Simulation summary

With revTPSS, we obtain for Pt₁₂GaPbAl₂ in I4/mmm an electronic density of states near the Fermi level (within about 0.4 eV) of 0.529 states/eV per atom and a ΔE_mix vs. P4/mmm Pt₆PbAl and P4/mmm Pt₆GaAl of 11.33 meV/atom.
With r2SCAN meta-GGA, we obtain for the neutral point defect V_Ga (9-fold site) in SrPt₆Ga₄ in P6̄m2 (33-atom supercell) an electronic density of states near the Fermi level (within about 0.4 eV) of 0.281 states/eV per atom.
Calculations on ordered Ba₀.₅Sr₀.₅SnZnSb₂ in Cm with r2SCAN meta-GGA yield an electronic density of states near the Fermi level (within about 0.4 eV) of 0.123 states/eV per atom and a ΔE_mix vs. Cmc21 BaSnZnSb₂ and Cmc21 SrSnZnSb₂ of 3.541 meV/atom.
Calculations on A15 Cr3Pt in Pm-3n with MS0 yield an electronic density of states near the Fermi level (within about 0.4 eV) of 1.307 states/eV per atom.
With GGA-PBEsol, we obtain for SrPd2SnAs in P4/nmm (remark: doubtful: it relaxed to a cell whose proportions differ from the given one's by over 8%) an electronic density of states near the Fermi level (within about 0.4 eV) of 0.490 states/eV per atom.
With GGA-PBEsol, we obtain for ordered La₄SbSe₂.₅S₀.₅ in Cm (two solute atoms far from each other) an electronic density of states near the Fermi level (within about 0.4 eV) of 0.568 states/eV per atom and an E_int of the pair (< 0 for attraction) of 0.033 eV.
With r²SCAN+SOC, we obtain for LaPd₄Zn₇Ga in Cm (two solute atoms far from each other) (remark: doubtful: the cells may differ in a second way, such as a distortion that only some of them made, so their differences needn't come from the stated change) an electronic density of states near the Fermi level (within about 0.4 eV) of 0.441 states/eV per atom.
Calculations on InNiSn in F4̄3m with DFT-LDA yield an electronic density of states near the Fermi level (within about 0.4 eV) of 0.393 states/eV per atom.